Simulation summary

Within PBE+D3(BJ), moncheite (platinum ditelluride) ((101̄0)-plane biaxial strain: +2%) (remark: doubtful) is found to have a ⟨vF⟩ of 5.321 10⁵ m/s.